With r²SCAN with half a core hole, we obtain for an O atom (neighbours Ga at 1.91 Å (which has 4 O), Ga at 1.97 Å (5 O), In at 2.23 Å (5 O), In at 2.26 Å (5 O); 2.9 Å from the defect) at an O vacancy (charge +2; the missing O was bonded to 2 In and 1 Ga; nearest metals Ga at 1.8 Å, In at 2.5 Å, In at 2.6 Å, In at 2.9 Å and In at 3.4 Å) in amorphous In-Ga-O with In:Ga = 2:1 (broadening of 1 eV, energy axis shifted so the ZnO peak matches experiment) (remark: such values missed their lab check; a learned potential made the glass; includes a lasting rearrangement of the glass) an onset of the O K-edge absorption (where the cross-section reaches 0.25 Mb) of 532.26 eV, a centroid of the O K-edge absorption (over 528 to 548 eV) of 539.10 eV, a peak energy of the O K-edge absorption (1st of 4 peaks) of 534.9 eV, a peak energy of the O K-edge absorption (2nd of 4 peaks) of 538.3 eV, a peak energy of the O K-edge absorption (3rd of 4 peaks) of 540.8 eV and a peak energy of the O K-edge absorption (4th of 4 peaks) of 543.5 eV.

With r²SCAN with half a core hole, we obtain for an O atom (neighbours Ga at 1.93 Å (which has 5 O), Zn at 2.09 Å (4 O), Zn at 2.09 Å (4 O), In at 2.17 Å (6 O)) in low-density amorphous structure of InGaZnO<sub>4</sub> at 4.75 grams per cubic centimetre (defect-free, melt-quenched sample 7, broadened by 1 eV, energy scale aligned to the experimental peak of ZnO) (remark: such values missed their lab check; a learned potential made the glass) an onset of the O K-edge absorption (where the cross-section reaches 0.25 Mb) of 531.86 eV, a centroid of the O K-edge absorption (over 528 to 548 eV) of 538.84 eV, a peak energy of the O K-edge absorption (1st of 2 peaks) of 535.1 eV and a peak energy of the O K-edge absorption (2nd of 2 peaks) of 538.4 eV.

With r²SCAN with half a core hole, we obtain for an O atom (neighbours Ga at 1.80 Å (which has 4 O), Ga at 1.81 Å (4 O); 3.35 Å from the defect) at an O vacancy (charge 0; the missing O was bonded to 3 Ga; nearest metals Ga at 1.5 Å, Ga at 1.7 Å, Ga at 2.4 Å, Ga at 3.1 Å and Ga at 3.4 Å) in amorphous Ga-Zn-O with Ga:Zn = 5:1 (broadening of 1 eV, energy axis shifted so the ZnO peak matches experiment) (remark: such values missed their lab check; a learned potential made the glass) an onset of the O K-edge absorption (where the cross-section reaches 0.25 Mb) of 531.93 eV, a centroid of the O K-edge absorption (over 528 to 548 eV) of 538.60 eV, a peak energy of the O K-edge absorption (1st of 2 peaks) of 535.8 eV and a peak energy of the O K-edge absorption (2nd of 2 peaks) of 538.1 eV.

Calculations on the O atom (of those within 4 Å) whose 1s level changes most at an O vacancy (charge +2) in amorphous In-Zn oxide (In:Zn = 5:1) with r²SCAN with half a core hole (remark: such values missed their lab check; a learned potential made the glass; some sites aren't minima in HSE06; some sites include a lasting rearrangement of the glass) yield an onset of the O K-edge absorption (where the cross-section reaches 0.25 Mb, with 1 eV broadening, calibrated to ZnO's measured peak, mean over 34 sites) of 531.03 eV, an onset of the O K-edge absorption (where the cross-section reaches 0.25 Mb, with 1 eV broadening, calibrated to ZnO's measured peak, lowest of 34 sites) of 529.89 eV, an onset of the O K-edge absorption (where the cross-section reaches 0.25 Mb, with 1 eV broadening, calibrated to ZnO's measured peak, highest of 34 sites) of 531.62 eV, a scatter (1σ) of the onset of the O K-edge absorption (over 34 sites) of 0.35 eV, an onset of the O K-edge absorption (where the cross-section reaches 0.25 Mb, with 1 eV broadening, calibrated to ZnO's measured peak, mean over the 4 sites where it's bonded to 2 In and 1 Zn) of 531.04 eV and an onset of the O K-edge absorption (where the cross-section reaches 0.25 Mb, with 1 eV broadening, calibrated to ZnO's measured peak, mean over the 7 sites where it's bonded to 3 In) of 530.64 eV.

With r²SCAN with a full core hole, we obtain for a hydroxyl's O at interstitial H (charge +1) in amorphous In-Ga-O with In:Ga = 1:1 (remark: such values missed their lab check; a learned potential made the glass; some sites include a lasting rearrangement of the glass) an onset of the O K-edge absorption (where the cross-section reaches 0.25 Mb, with 1 eV broadening, calibrated to ZnO's measured peak, mean over the 5 sites where it's bonded to 3 In) of 533.34 eV, an onset of the O K-edge absorption (where the cross-section reaches 0.25 Mb, with 1 eV broadening, calibrated to ZnO's measured peak, mean over the 9 sites where it's bonded to 1 In and 1 Ga) of 533.18 eV, a centroid of the O K-edge absorption (over 528 to 548 eV, with 1 eV broadening, calibrated to ZnO's measured peak, mean over 32 sites) of 539.52 eV, a centroid of the O K-edge absorption (over 528 to 548 eV, with 1 eV broadening, calibrated to ZnO's measured peak, lowest of 32 sites) of 538.71 eV, a centroid of the O K-edge absorption (over 528 to 548 eV, with 1 eV broadening, calibrated to ZnO's measured peak, highest of 32 sites) of 540.04 eV and a scatter (1σ) of the centroid of the O K-edge absorption (over 32 sites) of 0.31 eV.

With r²SCAN with half a core hole, we obtain for an O atom (neighbours Ga at 1.86 Å (which has 4 O), Ga at 1.87 Å (4 O), In at 2.17 Å (6 O)) in amorphous phase of In-Ga-Zn-O with 2:2:1 cation stoichiometry (defect-free, melt-quenched sample 8, broadened by 1 eV, energy scale aligned to the experimental peak of ZnO) (remark: such values missed their lab check; a learned potential made the glass) an onset of the O K-edge absorption (where the cross-section reaches 0.25 Mb) of 532.16 eV, a centroid of the O K-edge absorption (over 528 to 548 eV) of 538.98 eV, a peak energy of the O K-edge absorption (1st of 2 peaks) of 535.7 eV and a peak energy of the O K-edge absorption (2nd of 2 peaks) of 538.8 eV.

Calculations on the O atom (of those within 4 Å) whose 1s level changes most at an O vacancy (charge +2) in amorphous Ga-Zn-O with Ga:Zn = 1:1 with LAK with a full core hole on r²SCAN geometries (remark: such values missed their lab check; a learned potential made the glass; most sites include a lasting rearrangement of the glass) yield an onset of the O K-edge absorption (where the cross-section reaches 0.25 Mb, with 1 eV broadening, calibrated to ZnO's measured peak, mean over 36 sites) of 532.33 eV, an onset of the O K-edge absorption (where the cross-section reaches 0.25 Mb, with 1 eV broadening, calibrated to ZnO's measured peak, lowest of 36 sites) of 531.25 eV, an onset of the O K-edge absorption (where the cross-section reaches 0.25 Mb, with 1 eV broadening, calibrated to ZnO's measured peak, highest of 36 sites) of 533.20 eV, a scatter (1σ) of the onset of the O K-edge absorption (over 36 sites) of 0.49 eV, an onset of the O K-edge absorption (where the cross-section reaches 0.25 Mb, with 1 eV broadening, calibrated to ZnO's measured peak, mean over the 12 sites where it's bonded to 2 Ga and 1 Zn) of 532.28 eV and an onset of the O K-edge absorption (where the cross-section reaches 0.25 Mb, with 1 eV broadening, calibrated to ZnO's measured peak, mean over the 3 sites where it's bonded to 2 Ga and 2 Zn) of 532.51 eV.

With r²SCAN with half a core hole, we obtain for an O atom (neighbours Ga at 1.87 Å (which has 4 O), In at 2.25 Å (5 O), In at 2.25 Å (5 O), In at 2.41 Å (6 O)) in amorphous phase of In-Ga-Zn-O with 2:3:1 cation stoichiometry (defect-free, melt-quenched sample 5, broadened by 1 eV, energy scale aligned to the experimental peak of ZnO) (remark: such values missed their lab check; a learned potential made the glass) an onset of the O K-edge absorption (where the cross-section reaches 0.25 Mb) of 531.68 eV, a centroid of the O K-edge absorption (over 528 to 548 eV) of 538.68 eV, a peak energy of the O K-edge absorption (1st of 3 peaks) of 533.1 eV, a peak energy of the O K-edge absorption (2nd of 3 peaks) of 537.4 eV and a peak energy of the O K-edge absorption (3rd of 3 peaks) of 543.4 eV.

Calculations on an O atom (neighbours Zn at 1.97 Å (which has 4 O), Zn at 2.01 Å (5 O), Zn at 2.01 Å (4 O), In at 2.21 Å (5 O)) in amorphous In-Zn-O with In:Zn = 1:5 (defect-free, melt-quenched sample 4, broadened by 1 eV, energy scale aligned to the experimental peak of ZnO) with LAK with a full core hole on r²SCAN geometries (remark: such values missed their lab check; a learned potential made the glass) yield an onset of the O K-edge absorption (where the cross-section reaches 0.25 Mb) of 531.63 eV, a centroid of the O K-edge absorption (over 528 to 548 eV) of 538.56 eV, a peak energy of the O K-edge absorption (1st of 4 peaks) of 533.0 eV, a peak energy of the O K-edge absorption (2nd of 4 peaks) of 535.2 eV, a peak energy of the O K-edge absorption (3rd of 4 peaks) of 538.4 eV and a peak energy of the O K-edge absorption (4th of 4 peaks) of 542.4 eV.

Calculations on an O atom (neighbours Zn at 1.88 Å (which has 3 O), In at 2.07 Å (5 O), In at 2.15 Å (5 O), Zn at 2.22 Å (5 O)) in amorphous phase of In-Ga-Zn-O with 2:1:3 cation stoichiometry (defect-free, melt-quenched sample 3, broadened by 1 eV, energy scale aligned to the experimental peak of ZnO) with r²SCAN with a full core hole (remark: such values missed their lab check; a learned potential made the glass) yield an onset of the O K-edge absorption (where the cross-section reaches 0.25 Mb) of 531.87 eV, a centroid of the O K-edge absorption (over 528 to 548 eV) of 538.61 eV, a peak energy of the O K-edge absorption (1st of 2 peaks) of 533.4 eV and a peak energy of the O K-edge absorption (2nd of 2 peaks) of 542.8 eV.

With r²SCAN with half a core hole, we obtain for an O atom (neighbours Zn at 1.92 Å (which has 4 O), Zn at 2.03 Å (5 O), Zn at 2.08 Å (4 O), In at 2.24 Å (6 O)) in amorphous phase of In-Ga-Zn-O with 1:3:6 cation stoichiometry (defect-free, melt-quenched sample 5, broadened by 1 eV, energy scale aligned to the experimental peak of ZnO) (remark: such values missed their lab check; a learned potential made the glass) an onset of the O K-edge absorption (where the cross-section reaches 0.25 Mb) of 531.64 eV, a centroid of the O K-edge absorption (over 528 to 548 eV) of 538.53 eV, a peak energy of the O K-edge absorption (1st of 2 peaks) of 533.9 eV and a peak energy of the O K-edge absorption (2nd of 2 peaks) of 537.9 eV.

Calculations on an O atom (neighbours Ga at 1.84 Å (which has 5 O), Ga at 1.86 Å (5 O), Zn at 2.08 Å (5 O), Zn at 2.09 Å (4 O)) in amorphous phase of In-Ga-Zn-O with 1:2:1 cation stoichiometry (defect-free, melt-quenched sample 5, broadened by 1 eV, energy scale aligned to the experimental peak of ZnO) with r²SCAN with half a core hole (remark: such values missed their lab check; a learned potential made the glass) yield an onset of the O K-edge absorption (where the cross-section reaches 0.25 Mb) of 532.43 eV, a centroid of the O K-edge absorption (over 528 to 548 eV) of 539.81 eV, a peak energy of the O K-edge absorption (1st of 2 peaks) of 535.2 eV and a peak energy of the O K-edge absorption (2nd of 2 peaks) of 540.8 eV.

Calculations on an O atom (of a hydroxyl; neighbours Ga at 1.92 Å (which has 6 O), Zn at 2.03 Å (5 O), In at 2.59 Å (6 O); H at 0.984 Å; 0.98 Å from the defect) at interstitial H (charge +1; as a hydroxyl; nearest metals Ga at 2.4 Å, Zn at 2.4 Å, Zn at 2.7 Å, In at 3.0 Å and In at 3.2 Å) in amorphous In-Ga-Zn oxide (In:Ga:Zn = 3:1:1) (1 eV broadening, energy scale calibrated to ZnO's measured peak) with r²SCAN with half a core hole (remark: such values missed their lab check; a learned potential made the glass) yield an onset of the O K-edge absorption (where the cross-section reaches 0.25 Mb) of 534.13 eV, a centroid of the O K-edge absorption (over 528 to 548 eV) of 540.38 eV, a peak energy of the O K-edge absorption (1st of 2 peaks) of 536.6 eV and a peak energy of the O K-edge absorption (2nd of 2 peaks) of 540.0 eV.

Calculations on an O atom (neighbours Zn at 1.88 Å (which has 3 O), In at 2.06 Å (4 O), In at 2.12 Å (5 O); 2.43 Å from the defect) at an O vacancy (charge +2; the missing O was bonded to 3 In and 1 Ga; nearest metals In at 2.4 Å, In at 2.5 Å, Ga at 2.6 Å, In at 2.8 Å and Zn at 3.4 Å) in amorphous phase of In-Ga-Zn-O with 5:1:6 cation stoichiometry (broadening of 1 eV, energy axis shifted so the ZnO peak matches experiment) with r²SCAN with a full core hole (remark: such values missed their lab check; a learned potential made the glass) yield an onset of the O K-edge absorption (where the cross-section reaches 0.25 Mb) of 531.37 eV, a centroid of the O K-edge absorption (over 528 to 548 eV) of 538.44 eV, a peak energy of the O K-edge absorption (1st of 4 peaks) of 533.4 eV, a peak energy of the O K-edge absorption (2nd of 4 peaks) of 538.5 eV, a peak energy of the O K-edge absorption (3rd of 4 peaks) of 544.0 eV and a peak energy of the O K-edge absorption (4th of 4 peaks) of 546.8 eV.

With r²SCAN with a full core hole, we obtain for an O atom (neighbours Ga at 1.83 Å (which has 4 O), Ga at 1.85 Å (4 O), In at 2.53 Å (6 O); 2.79 Å from the defect) at an O vacancy (charge +2; the missing O was bonded to 1 In and 3 Ga; nearest metals Ga at 1.8 Å, Ga at 2.3 Å, In at 2.8 Å, Ga at 3.2 Å and Ga at 3.5 Å) in amorphous In-Ga-O with In:Ga = 1:2 (broadening of 1 eV, energy axis shifted so the ZnO peak matches experiment) (remark: such values missed their lab check; a learned potential made the glass) an onset of the O K-edge absorption (where the cross-section reaches 0.25 Mb) of 531.97 eV, a centroid of the O K-edge absorption (over 528 to 548 eV) of 538.35 eV, a peak energy of the O K-edge absorption (1st of 2 peaks) of 533.7 eV and a peak energy of the O K-edge absorption (2nd of 2 peaks) of 535.6 eV.

With r²SCAN with half a core hole, we obtain for an O atom (neighbours Ga at 1.81 Å (which has 4 O), Ga at 1.84 Å (5 O), Zn at 2.06 Å (4 O); 3.53 Å from the defect) at an O vacancy (charge 0; the missing O was bonded to 2 Ga and 1 Zn; nearest metals Ga at 1.4 Å, Ga at 1.6 Å, Zn at 2.4 Å, Ga at 3.1 Å and Ga at 3.3 Å) in amorphous Ga-Zn oxide (Ga:Zn = 2:1) (1 eV broadening, energy scale calibrated to ZnO's measured peak) (remark: such values missed their lab check; a learned potential made the glass) an onset of the O K-edge absorption (where the cross-section reaches 0.25 Mb) of 532.39 eV, a centroid of the O K-edge absorption (over 528 to 548 eV) of 539.32 eV, a peak energy of the O K-edge absorption (1st of 3 peaks) of 536.7 eV, a peak energy of the O K-edge absorption (2nd of 3 peaks) of 539.6 eV and a peak energy of the O K-edge absorption (3rd of 3 peaks) of 543.1 eV.

With LAK with a full core hole on r²SCAN geometries, we obtain for an O atom (neighbours Ga at 1.86 Å (which has 5 O), Ga at 1.86 Å (4 O), Ga at 1.89 Å (5 O)) in amorphous Ga<sub>2</sub>O<sub>3</sub> (defect-free, melt-quenched sample 8, broadened by 1 eV, energy scale aligned to the experimental peak of ZnO) (remark: such values missed their lab check; a learned potential made the glass) an onset of the O K-edge absorption (where the cross-section reaches 0.25 Mb) of 532.95 eV, a centroid of the O K-edge absorption (over 528 to 548 eV) of 539.12 eV, a peak energy of the O K-edge absorption (1st of 3 peaks) of 534.6 eV, a peak energy of the O K-edge absorption (2nd of 3 peaks) of 537.3 eV and a peak energy of the O K-edge absorption (3rd of 3 peaks) of 539.9 eV.

Calculations on an O atom (neighbours Ga at 1.87 Å (which has 4 O), Zn at 1.89 Å (4 O), Ga at 1.90 Å (5 O)) in amorphous phase of In-Ga-Zn-O with 1:4:1 cation stoichiometry (defect-free, melt-quenched sample 5, broadened by 1 eV, energy scale aligned to the experimental peak of ZnO) with r²SCAN with half a core hole (remark: such values missed their lab check; a learned potential made the glass) yield an onset of the O K-edge absorption (where the cross-section reaches 0.25 Mb) of 532.72 eV, a centroid of the O K-edge absorption (over 528 to 548 eV) of 539.22 eV and a peak energy of the O K-edge absorption (the only peak) of 534.8 eV.

Calculations on an O atom (of a hydroxyl; neighbours In at 2.19 Å (which has 6 O), In at 2.24 Å (6 O), In at 2.48 Å (6 O); H at 0.979 Å; 0.98 Å from the defect) at interstitial H (charge +1; as a hydroxyl; nearest metals In at 2.5 Å, In at 2.7 Å, In at 2.9 Å, In at 3.0 Å and In at 3.1 Å) in amorphous In-Ga-O with In:Ga = 3:1 (broadening of 1 eV, energy axis shifted so the ZnO peak matches experiment) with LAK with a full core hole on r²SCAN geometries (remark: such values missed their lab check; a learned potential made the glass) yield an onset of the O K-edge absorption (where the cross-section reaches 0.25 Mb) of 533.19 eV, a centroid of the O K-edge absorption (over 528 to 548 eV) of 539.12 eV, a peak energy of the O K-edge absorption (1st of 3 peaks) of 536.1 eV, a peak energy of the O K-edge absorption (2nd of 3 peaks) of 538.7 eV and a peak energy of the O K-edge absorption (3rd of 3 peaks) of 540.4 eV.

With LAK with a full core hole on r²SCAN geometries, we obtain for an O atom (neighbours Zn at 1.92 Å (which has 4 O), Zn at 1.96 Å (4 O), In at 2.05 Å (5 O), In at 2.40 Å (6 O)) in amorphous In-Zn-O with In:Zn = 1:2 (defect-free, melt-quenched sample 7, broadened by 1 eV, energy scale aligned to the experimental peak of ZnO) (remark: such values missed their lab check; a learned potential made the glass) an onset of the O K-edge absorption (where the cross-section reaches 0.25 Mb) of 531.56 eV, a centroid of the O K-edge absorption (over 528 to 548 eV) of 538.94 eV, a peak energy of the O K-edge absorption (1st of 3 peaks) of 534.3 eV, a peak energy of the O K-edge absorption (2nd of 3 peaks) of 537.2 eV and a peak energy of the O K-edge absorption (3rd of 3 peaks) of 546.2 eV.

Calculations on the O atom (of those within 4 Å) whose 1s level changes most at an O vacancy (charge 0) in amorphous Ga-Zn-O with Ga:Zn = 1:5 with LAK with a full core hole on r²SCAN geometries (remark: such values missed their lab check; a learned potential made the glass; some sites include a lasting rearrangement of the glass) yield an onset of the O K-edge absorption (where the cross-section reaches 0.25 Mb, with 1 eV broadening, calibrated to ZnO's measured peak, mean over 28 sites) of 531.80 eV, an onset of the O K-edge absorption (where the cross-section reaches 0.25 Mb, with 1 eV broadening, calibrated to ZnO's measured peak, lowest of 28 sites) of 530.94 eV, an onset of the O K-edge absorption (where the cross-section reaches 0.25 Mb, with 1 eV broadening, calibrated to ZnO's measured peak, highest of 28 sites) of 532.68 eV, a scatter (1σ) of the onset of the O K-edge absorption (over 28 sites) of 0.40 eV, an onset of the O K-edge absorption (where the cross-section reaches 0.25 Mb, with 1 eV broadening, calibrated to ZnO's measured peak, mean over the 8 sites where it's bonded to 1 Ga and 2 Zn) of 531.79 eV and an onset of the O K-edge absorption (where the cross-section reaches 0.25 Mb, with 1 eV broadening, calibrated to ZnO's measured peak, mean over the 6 sites where it's bonded to 1 Ga and 3 Zn) of 532.18 eV.

Calculations on an O atom (neighbours In at 2.13 Å (which has 6 O), In at 2.17 Å (5 O), In at 2.18 Å (5 O), In at 2.24 Å (5 O)) in amorphous In-Zn-O with In:Zn = 2:1 (defect-free, melt-quenched sample 2, broadened by 1 eV, energy scale aligned to the experimental peak of ZnO) with LAK with a full core hole on r²SCAN geometries (remark: such values missed their lab check; a learned potential made the glass) yield an onset of the O K-edge absorption (where the cross-section reaches 0.25 Mb) of 531.48 eV, a centroid of the O K-edge absorption (over 528 to 548 eV) of 538.30 eV, a peak energy of the O K-edge absorption (1st of 3 peaks) of 533.2 eV, a peak energy of the O K-edge absorption (2nd of 3 peaks) of 537.0 eV and a peak energy of the O K-edge absorption (3rd of 3 peaks) of 539.7 eV.

With LAK with a full core hole on r²SCAN geometries, we obtain for an O atom (of a hydroxyl; neighbours Ga at 2.10 Å (which has 6 O), In at 2.13 Å (6 O), In at 2.33 Å (5 O); H at 0.980 Å; 0.98 Å from the defect) at interstitial H (charge +1; as a hydroxyl; nearest metals Ga at 2.3 Å, In at 2.4 Å, Ga at 2.5 Å, In at 2.7 Å and Ga at 2.8 Å) in amorphous In-Ga-O with In:Ga = 1:5 (broadening of 1 eV, energy axis shifted so the ZnO peak matches experiment) (remark: such values missed their lab check; a learned potential made the glass) an onset of the O K-edge absorption (where the cross-section reaches 0.25 Mb) of 533.52 eV, a centroid of the O K-edge absorption (over 528 to 548 eV) of 539.57 eV, a peak energy of the O K-edge absorption (1st of 3 peaks) of 535.1 eV, a peak energy of the O K-edge absorption (2nd of 3 peaks) of 537.6 eV and a peak energy of the O K-edge absorption (3rd of 3 peaks) of 540.2 eV.

With r²SCAN with half a core hole, we obtain for an O atom (neighbours In at 2.07 Å (which has 6 O), In at 2.16 Å (6 O), In at 2.19 Å (6 O), In at 2.28 Å (7 O)) in amorphous In<sub>2</sub>O<sub>3</sub> (defect-free, melt-quenched sample 6, broadened by 1 eV, energy scale aligned to the experimental peak of ZnO) (remark: such values missed their lab check; a learned potential made the glass) an onset of the O K-edge absorption (where the cross-section reaches 0.25 Mb) of 531.96 eV, a centroid of the O K-edge absorption (over 528 to 548 eV) of 538.49 eV, a peak energy of the O K-edge absorption (1st of 2 peaks) of 533.9 eV and a peak energy of the O K-edge absorption (2nd of 2 peaks) of 539.3 eV.

With r²SCAN with half a core hole, we obtain for an O atom (of a hydroxyl; neighbours Ga at 1.97 Å (which has 5 O), In at 2.22 Å (6 O), In at 2.47 Å (6 O); H at 0.975 Å; 0.97 Å from the defect) at interstitial H (charge +1; as a hydroxyl; nearest metals Ga at 2.4 Å, In at 2.6 Å, Ga at 2.7 Å, Ga at 2.7 Å and In at 3.2 Å) in amorphous In-Ga-Zn oxide (In:Ga:Zn = 3:2:1) (1 eV broadening, energy scale calibrated to ZnO's measured peak) (remark: such values missed their lab check; a learned potential made the glass) an onset of the O K-edge absorption (where the cross-section reaches 0.25 Mb) of 533.63 eV, a centroid of the O K-edge absorption (over 528 to 548 eV) of 540.22 eV, a peak energy of the O K-edge absorption (1st of 3 peaks) of 538.3 eV, a peak energy of the O K-edge absorption (2nd of 3 peaks) of 539.9 eV and a peak energy of the O K-edge absorption (3rd of 3 peaks) of 542.0 eV.

Calculations on an O atom (of a hydroxyl; neighbours Ga at 2.05 Å (which has 6 O), In at 2.26 Å (5 O), In at 2.34 Å (6 O); H at 0.991 Å; 0.99 Å from the defect) at interstitial H (charge +1; as a hydroxyl; nearest metals Ga at 2.7 Å, In at 2.7 Å, In at 2.8 Å, In at 2.9 Å and In at 3.0 Å) in amorphous phase of In-Ga-Zn-O with 4:1:1 cation stoichiometry (broadening of 1 eV, energy axis shifted so the ZnO peak matches experiment) with r²SCAN with half a core hole (remark: such values missed their lab check; a learned potential made the glass; includes a lasting rearrangement of the glass) yield an onset of the O K-edge absorption (where the cross-section reaches 0.25 Mb) of 532.70 eV, a centroid of the O K-edge absorption (over 528 to 548 eV) of 540.09 eV, a peak energy of the O K-edge absorption (1st of 4 peaks) of 536.2 eV, a peak energy of the O K-edge absorption (2nd of 4 peaks) of 538.4 eV, a peak energy of the O K-edge absorption (3rd of 4 peaks) of 540.5 eV and a peak energy of the O K-edge absorption (4th of 4 peaks) of 542.3 eV.

With r²SCAN with a full core hole, we obtain for an O atom (neighbours Zn at 2.04 Å (which has 4 O), In at 2.07 Å (6 O), In at 2.24 Å (5 O), In at 2.29 Å (5 O); 2.71 Å from the defect) at an O vacancy (charge 0; the missing O was bonded to 3 In; nearest metals In at 1.3 Å, In at 1.9 Å, In at 2.6 Å, In at 3.6 Å and Zn at 3.8 Å) in amorphous phase of In-Ga-Zn-O with 3:1:2 cation stoichiometry (broadening of 1 eV, energy axis shifted so the ZnO peak matches experiment) (remark: such values missed their lab check; a learned potential made the glass) an onset of the O K-edge absorption (where the cross-section reaches 0.25 Mb) of 530.90 eV, a centroid of the O K-edge absorption (over 528 to 548 eV) of 538.48 eV, a peak energy of the O K-edge absorption (1st of 3 peaks) of 533.7 eV, a peak energy of the O K-edge absorption (2nd of 3 peaks) of 537.9 eV and a peak energy of the O K-edge absorption (3rd of 3 peaks) of 546.4 eV.

Calculations on an O atom (neighbours Zn at 1.95 Å (which has 4 O), Zn at 2.00 Å (4 O), Zn at 2.02 Å (4 O), In at 2.13 Å (5 O)) in amorphous In-Zn-O with In:Zn = 1:1 (defect-free, melt-quenched sample 7, broadened by 1 eV, energy scale aligned to the experimental peak of ZnO) with LAK with a full core hole on r²SCAN geometries (remark: such values missed their lab check; a learned potential made the glass) yield an onset of the O K-edge absorption (where the cross-section reaches 0.25 Mb) of 531.94 eV, a centroid of the O K-edge absorption (over 528 to 548 eV) of 538.61 eV, a peak energy of the O K-edge absorption (1st of 3 peaks) of 534.0 eV, a peak energy of the O K-edge absorption (2nd of 3 peaks) of 537.9 eV and a peak energy of the O K-edge absorption (3rd of 3 peaks) of 544.2 eV.